Calculated properties

NaZrTi4NbSi10As2 [Pmm2], interstitial He; DFT-r2SCAN; binding energy of one added He atom -0.47 eV; volume that one added He atom takes up -6.2 Å³; change of the cell's net moment with one He atom added 0.00 μB
NaTa$_7$Nb$_2$C$_9$ [P1, triclinic], He$_\text{i}$; DFT-r2SCAN; binding energy of one added He atom -3.27 eV; volume that one added He atom takes up 5.8 Å³; change of the cell's net moment with one He atom added 0.00 μB
BaHf$_6$N$_9$ [P$\bar{3}$1m, trigonal], He$_\text{i}$; DFT-r2SCAN; binding energy of one added He atom -0.05 eV; volume that one added He atom takes up 0.8 Å³; change of the cell's net moment with one He atom added 0.00 μB
NaTaPd$_6$ [Pmmn, orthorhombic], He$_\text{i}$; DFT-r2SCAN; binding energy of one added He atom -2.18 eV; volume that one added He atom takes up 10.3 Å³; change of the cell's net moment with one He atom added 0.00 μB
YAl$_2$C$_2$ [P6$_3$/mmc, hexagonal], He$_\text{i}$; DFT-r2SCAN; binding energy of one added He atom -1.39 eV; volume that one added He atom takes up 3.1 Å³; change of the cell's net moment with one He atom added 0.00 μB
Sc$_6$Ti$_3$C$_8$ [P$\bar{3}$1m, trigonal], He$_\text{i}$; DFT-r2SCAN; binding energy of one added He atom -0.71 eV; volume that one added He atom takes up 2.2 Å³; change of the cell's net moment with one He atom added 0.00 μB
Bi3GeVMoO12 [P1], interstitial He; DFT-r2SCAN; binding energy of one added He atom -0.46 eV; volume that one added He atom takes up 6.0 Å³; change of the cell's net moment with one He atom added 0.00 μB
Nb$_2$Ru$_3$Ge$_2$ [R3m, rhombohedral], He$_\text{i}$; DFT-r2SCAN; binding energy of one added He atom -1.40 eV; volume that one added He atom takes up 2.6 Å³; change of the cell's net moment with one He atom added 0.00 μB
Pa$_2$Ni$_9$P [Pmmm, orthorhombic], He$_\text{i}$; DFT-r2SCAN; binding energy of one added He atom -2.01 eV; volume that one added He atom takes up 5.1 Å³; change of the cell's net moment with one He atom added 0.00 μB
K$_2$HfO$_3$ [Cmcm, orthorhombic], He$_\text{i}$; DFT-r2SCAN (remark: in a cell of 12 atoms); binding energy of one added He atom -0.34 eV; volume that one added He atom takes up 13.6 Å³
AlAsO4 [C2221], interstitial He; DFT-r2SCAN; binding energy of one added He atom -0.23 eV; volume that one added He atom takes up 16.8 Å³; change of the cell's net moment with one He atom added 0.00 μB
Pa$_2$Ni$_8$CuSi [Pmmm, orthorhombic], He$_\text{i}$; DFT-r2SCAN; binding energy of one added He atom -2.02 eV; volume that one added He atom takes up 4.9 Å³; change of the cell's net moment with one He atom added 0.00 μB
Zr$_{13}$N$_{15}$ [C2/m, monoclinic], He$_\text{i}$; DFT-r2SCAN; binding energy of one added He atom -0.47 eV; volume that one added He atom takes up 2.9 Å³; change of the cell's net moment with one He atom added 0.00 μB
Lu3Cu2ZnN [Fd-3m], interstitial He; DFT-r2SCAN; binding energy of one added He atom -1.71 eV; volume that one added He atom takes up 2.4 Å³; change of the cell's net moment with one He atom added 0.00 μB
Lu2UO6 [P42/mnm], interstitial He; DFT-r2SCAN; binding energy of one added He atom -1.01 eV; volume that one added He atom takes up 1.8 Å³; change of the cell's net moment with one He atom added 0.00 μB
hafnium vanadate (HfV$_2$O$_7$) [C2, monoclinic], He$_\text{i}$; DFT-r2SCAN (remark: in a cell of 20 atoms); binding energy of one added He atom -0.21 eV; volume that one added He atom takes up 3.3 Å³
Mo8NiP3 [P1], interstitial He; DFT-r2SCAN; binding energy of one added He atom -3.13 eV; volume that one added He atom takes up 10.5 Å³; change of the cell's net moment with one He atom added 0.00 μB
NaTaN$_2$ [R3, rhombohedral], He$_\text{i}$; DFT-r2SCAN; binding energy of one added He atom -0.05 eV; volume that one added He atom takes up 0.2 Å³; change of the cell's net moment with one He atom added 0.00 μB
Dy6Ni16Si7 [Fm-3m], interstitial He; DFT-r2SCAN (remark: 4f moments left out); binding energy of one added He atom -1.31 eV; volume that one added He atom takes up 4.3 Å³; change of the cell's net moment with one He atom added 0.00 μB
Hf3GaN [Cmcm], interstitial He; DFT-r2SCAN; binding energy of one added He atom -2.99 eV; volume that one added He atom takes up 5.1 Å³; change of the cell's net moment with one He atom added 0.00 μB
ZrPtSn [F-43m], interstitial He; DFT-r2SCAN (remark: in a cell of 12 atoms); binding energy of one added He atom -1.03 eV; volume that one added He atom takes up 2.7 Å³
Ti$_8$Al$_4$CN$_3$ [P$\bar{3}$m1, trigonal], He$_\text{i}$; DFT-r2SCAN (remark: in a cell of 48 atoms); binding energy of one added He atom -3.12 eV; volume that one added He atom takes up 4.7 Å³
Hf$_3$GaC$_2$ [P6$_3$/mmc, hexagonal], He$_\text{i}$; DFT-r2SCAN; binding energy of one added He atom -1.81 eV; volume that one added He atom takes up 5.4 Å³; change of the cell's net moment with one He atom added 0.00 μB
Zr5Sn3N [P63/mcm], interstitial He; DFT-r2SCAN; binding energy of one added He atom -3.04 eV; volume that one added He atom takes up 8.3 Å³; change of the cell's net moment with one He atom added 0.00 μB